Computed values

## InGaN2 in Cm, +1.5% [010] uniaxial strain
DFT-PBE results
longest Ga–neighbour distance in the first coordination sphere: 2.043 Å
average Poisson strain: -0.387 %

## YScGaN3 in Cm, -1% biaxial strain in the (001) plane
DFT-PBEsol results
longest Ga–neighbour distance in the first coordination sphere: 2.389 Å
relative change in the (001) interplanar spacing: 0.581 %

## InGaAsSb in Pmm2, at 6 GPa
DFT-PBE results
longest Ga–neighbour distance in the first coordination sphere: 2.588 Å
volume change: -9.521 %

## Cu4In3GaO8 in P2/m, at 12 GPa
DFT-PBEsol results
longest Ga–neighbour distance in the first coordination sphere: 2.011 Å
volume change: -7.485 %

## GaAl4Sb5 in Imm2
DFT-PBEsol results
longest Ga–neighbour distance in the first coordination sphere: 2.657 Å

## InGaSeTe in Ima2, (001)-plane biaxial strain: +1%
DFT-PBEsol results
longest Ga–neighbour distance in the first coordination sphere: 2.656 Å
relative change in the (001) interplanar spacing: -0.735 %

## Rh5Ga2As in Pbam, (100)-plane biaxial strain: +1%
DFT-PBEsol results
longest Ga–neighbour distance in the first coordination sphere: 2.920 Å
relative change in the (100) interplanar spacing: -1.196 %

## InGa3Se4 in Cm, (100)-plane biaxial strain: +1.6%
r2SCAN+D3(BJ) results
longest Ga–neighbour distance in the first coordination sphere: 2.583 Å
relative change in the (100) interplanar spacing: -0.996 %

## ScGaO3 in Pnma, +1.5% [001] uniaxial strain
DFT-PBE results
longest Ga–neighbour distance in the first coordination sphere: 2.056 Å
average Poisson strain: -0.491 %

## InGaO3 in Cm, +1% [001] uniaxial strain
DFT-PBEsol results
longest Ga–neighbour distance in the first coordination sphere: 2.087 Å
average Poisson strain: -0.467 %

## Ga8PAs6Sb in Pmm2, (001)-plane biaxial strain: +2%
DFT-PBEsol results
longest Ga–neighbour distance in the first coordination sphere: 2.609 Å
relative change in the (001) interplanar spacing: -1.854 %

## InGaTe2 in I222, +1.5% uniaxial strain along [100]
DFT-PBE results
longest Ga–neighbour distance in the first coordination sphere: 3.644 Å
average Poisson strain: -0.383 %

## Sc2GaN3 in Immm
DFT-PBE results
longest Ga–neighbour distance in the first coordination sphere: 2.258 Å

## In2GaAlN4 in Pm, -2% [001] uniaxial strain
DFT-PBEsol results
longest Ga–neighbour distance in the first coordination sphere: 2.023 Å
average Poisson strain: 0.556 %

## InGa3O6 in Cm, (001)-plane biaxial strain: +4.5%
DFT-PBE results
longest Ga–neighbour distance in the first coordination sphere: 2.263 Å
relative change in the (001) interplanar spacing: -2.351 %

## Ga5AlP6 in Cm, -2% biaxial strain in the (001) plane
DFT-PBEsol results
longest Ga–neighbour distance in the first coordination sphere: 2.351 Å
relative change in the (001) interplanar spacing: 0.996 %